Relaxed structures from a DFT study of these cases:
- a Ga vacancy with added 3 H near the interface of Al2O3 on As-terminated In0.5Ga0.5As(001)
- a Ga vacancy near the interface of Al2O3 on As-terminated In0.5Ga0.5As(001)

They can include metastable forms and reference structures, such as a clean host or a free molecule. Learned potentials proposed many of the starting structures, and made any amorphous part.

A periodic cell (Al58As56Ga23H7In24O81), relaxed in r2SCAN:
249
Lattice="11.849 0 0 0 11.7451 0 -0.5169 -0.4714 31.2563" pbc="T T T"
As 0.939 0.745 0.225
As 7.948 2.077 0.235
As 4.142 4.711 0.197
As 8.126 7.745 0.256
As 10.659 4.845 0.398
H 5.248 5.739 0.383
As 0.68 6.513 0.482
As 3.483 9.367 0.637
As 9.611 9.707 0.63
In 11.816 2.768 1.559
In 5.807 8.727 1.55
Ga 2.663 11.482 1.602
Ga 8.532 0.014 1.734
In 5.734 2.953 1.677
Ga 2.632 5.726 1.887
Ga 9.019 5.949 1.859
In 11.706 8.621 1.873
As 4.123 1.318 3.009
As 10.095 1.393 3.099
As 7.401 4.425 3.108
As 4.197 7.194 3.169
As 7.27 10.184 3.201
As 1.434 4.132 3.287
As 1.408 10.141 3.299
As 10.155 7.298 3.51
In 5.679 -0.065 4.632
Ga 8.707 2.838 4.568
Ga 2.868 2.746 4.662
In 5.727 5.728 4.683
Ga 2.825 8.642 4.66
In 11.599 11.63 4.658
In 11.741 5.657 4.77
Ga 8.67 8.767 4.759
As 1.433 1.323 6.099
As 7.344 1.373 6.079
As 10.046 4.236 6.144
As 7.301 7.239 6.145
As 4.15 10.152 6.116
As 4.19 4.213 6.166
As 1.472 7.197 6.168
As 10.053 10.195 6.201
Ga 8.69 -0.072 7.607
In 5.794 2.787 7.649
In 11.687 2.783 7.596
Ga 2.812 5.71 7.597
Ga 8.693 5.761 7.572
In 5.746 8.72 7.633
In 11.679 8.67 7.614
Ga 2.78 11.606 7.558
As 1.409 10.207 9.045
As 4.174 1.267 9.053
As 10.076 1.345 9.083
As 1.434 4.264 9.068
As 7.379 4.303 9.087
As 4.148 7.201 9.055
As 10.044 7.207 9.067
As 7.357 10.191 9.09
Ga 2.805 8.74 10.437
Ga 2.776 2.716 10.465
In 11.59 5.662 10.514
In 5.773 5.791 10.531
In 5.783 -0.125 10.614
In 11.669 -0.104 10.581
Ga 8.756 2.837 10.552
Ga 8.713 8.717 10.563
As 1.22 7.41 11.78
As 4.33 4.047 11.864
As 1.394 1.408 12.027
As 7.398 1.402 12.04
As 7.33 7.243 12.031
As 4.19 10.068 11.991
As 10.117 4.195 12.107
As 10.092 10.171 12.061
H 2.124 6.514 12.581
H 3.374 4.84 12.716
Ga 2.807 -0.142 13.317
Ga 8.683 5.717 13.424
Ga 8.793 -0.011 13.506
In 5.832 2.771 13.638
In -0.217 8.682 13.588
In 5.777 8.682 13.604
In -0.053 2.874 13.736
H 3.137 6.586 14.117
As 1.432 10.275 14.846
As 4.101 1.249 14.855
As 10 7.095 14.929
As 7.434 10.28 14.911
As 7.326 4.421 15.078
As 4.083 7.231 15.093
As 10.155 1.361 15.152
As 1.547 4.301 15.222
Ga 8.779 8.753 16.334
In 5.634 -0.202 16.39
Ga 2.804 8.927 16.383
Ga 2.649 2.483 16.488
Ga 8.72 2.931 16.49
In -0.262 5.68 16.514
In -0.108 -0.229 16.656
In 5.509 5.63 16.663
As 0.724 7.95 17.531
As 6.555 7.952 17.517
H 8.443 0.32 17.736
As 7.336 1.356 17.771
As 4.531 3.408 17.803
As 2.129 0.488 17.852
As 10.62 9.453 17.945
As 4.664 9.636 17.923
As 9.963 4.511 18.268
H 1.067 7.715 18.989
Al 2.986 3.954 19.456
O 9.602 -0.246 19.753
O 1.388 4.669 19.755
O 6.863 5.892 19.831
Al -0.184 3.745 19.867
Al 6.91 7.842 19.913
O -0.006 1.958 19.97
Al 8.617 5.702 19.983
Al 1.568 1.051 20.116
Al 7.468 1.743 20.198
O 6.936 9.613 20.187
O 4.512 0.377 20.324
O 8.76 7.479 20.409
Al 10.4 1.046 20.509
O 9.135 2.329 20.532
Al 8.323 10.667 20.524
O 3.806 5.173 20.558
Al 5.607 10.824 20.599
Al 4.504 2.001 20.73
O 2.721 2.509 20.687
O 6.115 2.812 20.707
O 7.116 0.166 20.947
Al 5.462 5.75 20.885
Al 2.115 5.851 21.043
O 5.444 7.517 21.089
O 1.132 -0.108 21.326
O 2.622 7.526 21.411
O 11.138 3.865 21.596
O 8.732 4.956 21.612
O 0.373 6.394 21.605
Al 9.839 8.244 21.662
O -0.313 8.896 21.856
O 9.121 9.868 21.887
Al 9.332 3.323 22.023
Al 4.133 8.324 22.009
O 4.723 10.041 22.004
O 10.492 0.735 22.289
O 6.233 5.136 22.413
Al 1.071 7.852 22.401
Al 0.645 10.4 22.393
O 4.42 2.67 22.487
Al 6.18 3.333 22.462
O 1.981 4.766 22.499
Al 0.18 4.989 22.632
O 7.794 2.551 22.652
Al 2.706 3.19 22.71
Al 7.921 5.903 22.924
O 9.289 7.161 22.992
O 1.926 9.393 23.047
Al 9.732 10.85 23.224
Al 11.409 1.842 23.341
O 1.234 2.426 23.304
Al 4.79 10.98 23.568
O 5.888 0.745 23.749
O 10.097 2.997 23.682
O 4.1 7.718 23.715
O 11.403 10.726 23.836
O 8.466 0.019 24.014
Al 7.47 1.478 24.017
O 3.528 0.517 24.107
O 1.233 7.286 24.098
O 7.091 7.065 24.227
O 6.114 3.15 24.314
O 11.439 5.167 24.318
Al 4.631 1.944 24.425
O 8.31 4.856 24.386
O 6.129 10.002 24.361
O 9.055 9.436 24.535
O 3.222 3.296 24.605
Al 8.812 7.714 24.626
Al 2.582 8.56 24.566
Al 5.395 7.185 24.778
O 3.764 9.969 24.845
Al 9.954 4.294 24.902
O -0.032 1.403 25.021
Al 7.709 10.442 24.956
Al 6.678 4.625 25.106
Al 1.529 2.396 25.199
O 5.118 5.48 25.263
Al 0.825 6.056 25.327
Al -0.131 -0.285 25.408
Al 3.018 -0.295 25.664
O 7.899 1.662 25.809
Al 3.607 4.61 25.797
O 2.491 5.902 25.94
O 1.357 10.739 25.941
O 9.574 6.957 25.96
Al 5.313 9.847 25.983
O 0.986 3.702 26.225
O 2.456 1.305 26.276
O 4.939 1.967 26.256
O 5.327 8.089 26.311
O 2.24 8.435 26.325
O 9.861 3.453 26.45
O 10.316 0.032 26.486
Al 9.529 1.662 26.6
O 7.102 10.255 26.593
Al 6.554 2.324 26.76
O 6.821 4.088 26.753
O 0.306 6.691 26.911
O 4.412 11.112 26.873
Al 10.597 7.538 27.237
O 11.151 9.238 27.263
Al 1.143 9.55 27.345
O 3.515 3.85 27.443
Al 3.503 2.031 27.528
Al 2.157 6.976 27.474
Al 1.109 3.655 27.967
Al 5.214 7.615 28.044
Al 10.623 10.809 27.991
O 3.843 6.523 28.25
Al 9.696 3.703 28.301
Al 6.761 4.84 28.346
Al 7.685 10.015 28.256
O 9.382 1.927 28.373
O 6.899 2.015 28.425
O 6.596 6.576 28.422
O 8.401 8.462 28.37
O 0.462 11.12 28.379
O 1.85 2.127 28.608
Al 4.75 11.214 28.639
O 11.358 4.102 28.675
O 1.693 5.285 28.696
O 1.776 8.436 28.665
O 9.047 11.108 28.72
O 8.469 4.906 28.761
O 10.344 6.755 28.831
O 4.707 9.154 28.778
O 4.451 1.334 28.897
Al 3.624 4.885 28.968
O 6.544 11.17 29.012
Al 8.444 6.856 29.089
Al 8.002 0.802 29.204
O 5.427 4.092 29.211
O 2.973 11.032 29.175
Al 1.552 0.456 29.342
Al -0.077 5.732 29.333
Al 3.064 9.27 29.582
Al 5.669 2.349 29.697
H 9.521 9.429 30.457

A periodic cell (Al58As56Ga23H7In24O81, charge +2), relaxed in r2SCAN:
249
Lattice="11.849 0 0 0 11.7451 0 -0.5169 -0.4714 31.2563" pbc="T T T"
As 7.965 2.055 0.245
As 4.154 4.708 0.212
As 0.943 0.703 0.252
As 8.169 7.74 0.256
As 10.669 4.846 0.408
H 5.255 5.742 0.394
As 0.69 6.509 0.476
As 9.645 9.706 0.625
As 3.558 9.431 0.694
In 5.912 8.77 1.51
In -0.018 2.761 1.562
Ga 8.56 0.012 1.73
In 5.757 2.956 1.659
Ga 2.67 11.524 1.686
Ga 2.63 5.715 1.877
Ga 9.045 5.948 1.879
In 11.732 8.623 1.866
As 4.151 1.345 3.025
As 10.101 1.411 3.097
As 7.41 4.439 3.097
As 4.188 7.259 3.095
As 7.306 10.199 3.22
As 1.447 4.126 3.286
As 1.404 10.15 3.32
As 10.179 7.313 3.512
In 5.695 -0.057 4.633
Ga 8.719 2.857 4.566
In 5.769 5.788 4.649
Ga 2.884 2.76 4.676
Ga 2.84 8.655 4.659
In 11.606 11.666 4.662
In 11.765 5.67 4.76
Ga 8.703 8.781 4.768
As 1.451 1.332 6.109
As 7.363 1.386 6.063
As 4.215 4.275 6.119
As 10.067 4.255 6.128
As 4.166 10.158 6.105
As 1.498 7.208 6.154
As 7.336 7.26 6.16
As 10.073 10.221 6.201
Ga 8.701 -0.057 7.602
In 5.815 2.827 7.598
In 11.708 2.813 7.586
Ga 2.849 5.741 7.594
Ga 8.756 5.77 7.593
In 5.757 8.732 7.634
In 11.712 8.695 7.59
Ga 2.789 11.584 7.56
As 4.186 1.3 8.98
As 1.443 4.314 9.041
As 10.091 1.371 9.054
As 7.39 4.327 9.052
As 4.148 7.243 9.061
As 10.126 7.239 9.086
As 1.422 10.186 9.068
As 7.37 10.21 9.074
Ga 2.796 2.745 10.383
In -0.174 -0.095 10.545
Ga 8.768 2.864 10.503
In 5.795 5.823 10.496
Ga 2.76 8.689 10.533
Ga 8.749 8.739 10.533
In 5.773 -0.086 10.556
In -0.064 5.8 10.608
As 4.333 4.063 11.788
As 4.176 10.137 11.94
As 1.415 1.442 11.959
As 7.39 1.432 11.972
As 10.119 4.295 11.996
As 7.354 7.286 11.981
As 10.117 10.181 12.035
As 1.551 7.234 12.1
H 3.352 4.887 12.578
Ga 2.772 -0.125 13.285
Ga 8.735 -0.019 13.435
Ga 8.675 5.742 13.373
In -0.173 2.844 13.537
In -0.146 8.631 13.494
In 5.696 8.657 13.515
In 5.849 2.825 13.575
As 3.888 6.903 14.375
As 4.151 1.23 14.774
H 2.191 4.901 14.78
As 7.367 10.262 14.822
As 1.331 10.35 14.799
As 9.979 7.157 14.865
As 10.005 1.468 15.04
As 7.28 4.512 15.021
H 3.185 7.886 15.3
As 1.173 4.02 15.487
Ga 8.668 8.747 16.253
In 5.716 -0.153 16.36
In 5.286 5.769 16.366
In 11.44 -0.203 16.463
Ga 2.809 2.348 16.467
Ga 8.643 3.041 16.464
In 11.49 5.922 16.619
Ga 2.501 9.894 16.929
As 6.444 7.935 17.471
As 0.633 8.208 17.649
H 8.455 0.432 17.726
As 4.516 3.568 17.681
As 1.833 0.447 17.769
As 7.327 1.449 17.774
As 10.399 9.546 17.897
As 4.751 9.72 17.965
As 9.978 4.535 18.28
H 0.779 7.903 19.129
Al 3.006 3.959 19.42
O 9.571 -0.201 19.76
O 1.399 4.666 19.753
O 6.863 5.881 19.808
O 0.008 1.955 19.944
Al -0.164 3.746 19.887
Al 6.899 7.818 19.893
Al 8.615 5.696 19.993
Al 1.574 1.021 20.101
Al 7.442 1.745 20.23
O 6.948 9.582 20.163
O 4.452 0.313 20.328
O 2.754 2.437 20.443
O 8.759 7.471 20.388
Al 10.394 1.073 20.511
O 9.118 2.353 20.526
Al 8.314 10.661 20.507
O 3.809 5.147 20.554
Al 5.584 10.776 20.565
O 6.032 2.761 20.719
Al 4.442 1.917 20.806
O 7.079 0.144 20.909
Al 5.461 5.732 20.868
Al 2.121 5.83 21.046
O 5.438 7.499 21.072
O 1.143 -0.129 21.309
O 2.622 7.507 21.409
O 11.145 3.844 21.613
O 8.725 4.953 21.619
O 0.371 6.378 21.602
Al 9.829 8.234 21.657
O -0.315 8.881 21.838
O 9.122 9.866 21.868
Al 9.316 3.32 22.035
Al 4.135 8.298 22.016
O 4.73 10.009 22.006
O 10.503 0.759 22.285
O 6.216 5.116 22.399
Al 1.069 7.84 22.396
Al 0.645 10.385 22.382
O 4.328 2.663 22.499
Al 6.132 3.317 22.465
O 1.976 4.775 22.524
O 7.761 2.54 22.628
Al 0.166 4.992 22.648
Al 2.711 3.271 22.938
Al 7.9 5.894 22.931
O 9.278 7.151 22.984
O 1.924 9.379 23.043
Al 9.726 10.837 23.213
Al 11.398 1.856 23.36
O 1.235 2.435 23.372
Al 4.785 10.957 23.567
O 5.874 0.743 23.718
O 10.072 2.999 23.695
O 4.095 7.693 23.722
O 11.398 10.713 23.816
O 8.46 0.01 23.997
Al 7.463 1.464 24.002
O 3.528 0.493 24.139
O 1.22 7.282 24.1
O 7.083 7.065 24.217
O 6.079 3.138 24.31
O 11.435 5.155 24.338
O 8.284 4.843 24.394
O 6.128 10.007 24.373
Al 4.634 1.903 24.47
O 9.055 9.429 24.526
Al 8.808 7.707 24.619
Al 2.575 8.546 24.572
O 3.236 3.291 24.693
Al 5.394 7.174 24.787
Al 9.934 4.299 24.92
O 3.762 9.943 24.854
O -0.07 1.371 25.037
Al 7.713 10.437 24.96
Al 6.663 4.594 25.124
Al 1.482 2.343 25.277
O 5.117 5.472 25.292
Al 0.801 6.077 25.339
Al -0.151 -0.329 25.404
Al 3.011 -0.334 25.685
O 7.897 1.645 25.797
Al 3.616 4.613 25.864
O 9.578 6.937 25.945
O 1.342 10.706 25.941
O 2.458 5.867 25.957
Al 5.318 9.832 25.992
O 2.451 1.263 26.313
O 4.947 1.918 26.283
O 0.957 3.641 26.291
O 5.334 8.074 26.323
O 2.234 8.403 26.337
O 10.301 -0.007 26.49
O 9.848 3.44 26.457
Al 9.534 1.639 26.589
O 7.11 10.246 26.598
Al 6.562 2.285 26.777
O 6.807 4.051 26.767
O 0.289 6.677 26.938
O 4.399 11.066 26.903
Al 10.57 7.528 27.248
O 11.148 9.218 27.273
Al 1.137 9.517 27.354
O 3.525 3.817 27.479
Al 2.147 6.944 27.492
Al 3.504 1.996 27.559
Al 1.098 3.615 28.022
Al 10.628 10.79 28
Al 5.215 7.583 28.05
O 3.844 6.486 28.248
Al 9.693 3.674 28.303
O 8.413 8.427 28.345
Al 7.696 9.985 28.256
O 9.387 1.894 28.367
O 6.906 1.976 28.439
Al 6.759 4.806 28.362
O 6.596 6.544 28.437
O 0.47 11.092 28.394
O 1.86 2.092 28.651
O 11.347 4.074 28.711
O 1.69 5.259 28.716
O 1.774 8.402 28.685
O 9.055 11.074 28.739
Al 4.755 11.174 28.666
O 8.466 4.874 28.773
O 10.33 6.729 28.838
O 4.706 9.107 28.812
O 4.457 1.293 28.921
Al 3.627 4.857 28.992
O 6.551 11.128 29.028
Al 8.44 6.825 29.082
Al 8.015 0.768 29.209
O 5.434 4.056 29.237
O 2.982 10.988 29.225
Al -0.083 5.72 29.323
Al 1.562 0.415 29.368
Al 3.065 9.222 29.596
Al 5.678 2.312 29.706
H 9.541 9.427 30.449

A periodic cell (Al58As56Ga23H7In24O81, charge +3, net moment 1 μB), relaxed in r2SCAN:
249
Lattice="11.849 0 0 0 11.7451 0 -0.5169 -0.4714 31.2563" pbc="T T T"
As 7.953 2.068 0.219
As 4.126 4.709 0.178
As 0.606 6.537 0.216
As 8.3 7.793 0.2
As 0.932 0.707 0.286
As 10.638 4.83 0.305
H 5.212 5.757 0.363
As 9.73 9.792 0.595
As 3.757 9.521 0.923
In 6.217 8.88 1.416
In -0.004 2.832 1.534
In 5.712 2.982 1.602
Ga 8.599 0.085 1.721
Ga 2.471 5.782 1.653
Ga 9.11 5.955 1.836
In 11.765 8.586 1.782
Ga 2.576 11.622 1.843
As 3.891 7.621 2.623
As 4.161 1.403 3.042
As 7.406 4.483 2.986
As 10.101 1.52 3.069
As 1.451 4.243 3.227
As 7.385 10.292 3.244
As 1.278 10.199 3.329
As 10.201 7.35 3.467
In 5.704 -0.006 4.641
Ga 2.885 2.871 4.616
Ga 8.707 2.935 4.556
Ga 2.759 8.764 4.614
In 11.56 0.059 4.677
In 5.959 5.813 4.685
Ga 8.786 8.86 4.748
In 11.765 5.721 4.754
As 7.362 1.46 6.043
As 4.207 4.421 6.033
As 1.472 1.434 6.067
As 10.064 4.313 6.115
As 1.5 7.275 6.121
As 4.155 10.198 6.062
As 7.389 7.393 6.157
As 10.101 10.299 6.208
Ga 2.796 -0.08 7.517
Ga 8.698 0.014 7.597
In 5.81 2.937 7.551
In 11.709 2.874 7.582
Ga 2.85 5.841 7.582
Ga 8.775 5.838 7.591
In -0.113 8.766 7.594
In 5.742 8.813 7.633
As 4.197 1.381 8.932
As 10.102 1.422 9.047
As 1.461 4.379 9.011
As 7.397 4.392 9.032
As 1.45 10.267 9.045
As 4.168 7.298 9.056
As 10.146 7.297 9.071
As 7.373 10.276 9.061
Ga 2.803 2.807 10.363
In -0.167 -0.046 10.543
In 5.778 -0.004 10.534
Ga 8.775 2.921 10.489
In 5.804 5.867 10.499
Ga 2.789 8.774 10.506
Ga 8.755 8.792 10.519
In -0.062 5.849 10.592
As 4.344 4.101 11.782
As 1.427 1.496 11.942
As 4.198 10.201 11.925
As 7.4 1.488 11.965
As 10.129 4.341 11.986
As 7.366 7.335 11.971
As 10.13 10.217 12.029
As 1.554 7.316 12.056
H 3.361 4.934 12.559
Ga 2.78 -0.075 13.271
Ga 8.736 0.015 13.422
Ga 8.68 5.784 13.369
In -0.17 2.883 13.53
In -0.144 8.672 13.507
In 5.698 8.692 13.509
In 5.851 2.863 13.58
As 3.885 6.944 14.37
As 4.154 1.264 14.775
H 2.192 4.931 14.788
As 7.375 10.288 14.815
As 1.35 10.389 14.791
As 9.99 7.18 14.872
As 10.011 1.496 15.028
As 7.285 4.549 15.021
H 3.188 7.931 15.296
As 1.174 4.045 15.488
In 5.719 -0.13 16.35
Ga 8.677 8.777 16.256
In 5.282 5.799 16.362
In 11.447 -0.176 16.452
Ga 2.808 2.377 16.472
Ga 8.649 3.067 16.457
In 11.491 5.936 16.635
Ga 2.508 9.924 16.931
As 6.448 7.951 17.478
As 0.645 8.229 17.639
H 8.461 0.452 17.707
As 4.506 3.596 17.695
As 1.834 0.472 17.772
As 7.332 1.467 17.757
As 10.414 9.574 17.894
As 4.762 9.744 17.965
As 9.981 4.531 18.29
H 0.799 7.942 19.122
Al 2.988 3.951 19.441
O 9.531 -0.222 19.764
O 1.378 4.649 19.789
O 6.841 5.862 19.826
Al -0.181 3.722 19.915
Al 6.875 7.79 19.907
O -0.007 1.929 19.966
Al 8.597 5.673 19.998
Al 1.568 1 20.117
Al 7.428 1.722 20.212
O 6.916 9.548 20.194
O 4.401 0.284 20.346
O 8.744 7.448 20.385
Al 10.372 1.044 20.507
O 9.104 2.327 20.534
O 2.739 2.43 20.479
Al 8.277 10.636 20.514
O 3.786 5.122 20.592
Al 5.54 10.744 20.552
O 6.018 2.735 20.723
Al 4.43 1.889 20.812
O 7.037 0.124 20.888
Al 5.44 5.704 20.889
Al 2.094 5.801 21.088
O 5.408 7.468 21.097
O 1.138 -0.161 21.318
O 2.583 7.474 21.456
O 11.136 3.807 21.649
O 8.706 4.92 21.623
O 0.342 6.336 21.67
Al 9.81 8.209 21.652
O -0.332 8.848 21.847
O 9.104 9.841 21.868
Al 9.302 3.29 22.044
Al 4.102 8.262 22.041
O 4.692 9.974 22.012
O 10.488 0.716 22.285
O 6.199 5.08 22.421
Al 0.639 10.347 22.383
O 4.326 2.613 22.517
Al 6.122 3.28 22.47
Al 1.028 7.802 22.452
O 7.748 2.511 22.639
O 1.971 4.752 22.569
Al 0.16 4.941 22.707
Al 2.702 3.229 22.921
Al 7.883 5.855 22.936
O 9.246 7.12 22.974
O 1.901 9.341 23.081
Al 9.728 10.83 23.188
Al 11.393 1.822 23.349
O 1.226 2.402 23.36
Al 4.762 10.913 23.566
O 5.865 0.691 23.722
O 10.059 2.954 23.71
O 4.058 7.659 23.756
O 11.384 10.668 23.817
O 8.445 -0.033 23.984
Al 7.454 1.422 23.998
O 3.512 0.436 24.157
O 7.065 7.021 24.247
O 1.137 7.288 24.189
O 6.062 3.092 24.323
O 8.266 4.808 24.406
O 11.421 5.111 24.402
O 6.096 9.951 24.375
Al 4.621 1.851 24.461
O 9.04 9.391 24.539
Al 8.802 7.672 24.607
Al 2.539 8.514 24.611
O 3.218 3.23 24.694
Al 5.372 7.144 24.805
Al 9.908 4.25 24.934
O 3.744 9.896 24.889
Al 7.689 10.394 24.93
O -0.055 1.313 25.014
Al 6.628 4.567 25.115
Al 1.489 2.284 25.271
O 5.074 5.441 25.3
Al -0.146 -0.379 25.398
Al 0.708 6.09 25.44
Al 2.993 11.355 25.708
O 7.91 1.603 25.788
Al 3.565 4.57 25.852
O 9.642 6.924 25.904
O 2.389 5.816 25.989
Al 5.299 9.798 26.003
O 1.329 10.634 25.968
O 2.441 1.198 26.331
O 4.952 1.808 26.273
O 0.966 3.543 26.326
O 5.326 8.044 26.357
O 2.216 8.337 26.395
O 10.347 -0.014 26.525
O 9.828 3.403 26.476
Al 9.536 1.611 26.597
O 7.097 10.232 26.583
Al 6.56 2.233 26.744
O 6.775 4.005 26.757
O 4.343 10.957 26.985
O 0.241 6.608 27.153
Al 10.325 7.652 27.329
O 11.159 9.22 27.335
Al 1.147 9.46 27.409
Al 3.53 1.924 27.544
O 3.571 3.741 27.451
Al 2.195 6.883 27.529
Al 1.107 3.515 28.05
Al 10.693 10.817 28.038
Al 5.212 7.534 28.07
O 3.872 6.414 28.25
O 8.532 8.358 28.158
Al 7.75 9.935 28.201
Al 9.693 3.635 28.327
Al 6.744 4.758 28.346
O 9.398 1.848 28.388
O 6.907 1.885 28.401
O 6.612 6.515 28.445
O 0.55 11.042 28.456
O 1.904 2.022 28.695
O 11.354 4.065 28.664
O 1.754 5.159 28.684
O 9.083 11.025 28.738
Al 4.769 11.085 28.731
O 8.438 4.819 28.766
O 10.232 6.69 28.831
O 1.809 8.338 28.761
O 4.464 1.21 28.927
Al -0.052 5.796 28.946
O 4.709 9 28.931
Al 3.631 4.77 28.964
Al 8.414 6.768 29.049
O 6.58 11.013 29.045
Al 8.031 0.718 29.202
O 5.443 3.989 29.234
Al 1.63 0.363 29.449
O 3.047 10.891 29.454
Al 5.696 2.245 29.671
Al 3.083 9.108 29.711
H 9.626 9.505 30.419
